Calculated properties

[SCAN] A15 Nb3Pt (remark: doubtful: it includes the strain energy of another functional's geometry): ΔH_f = -0.59 eV/atom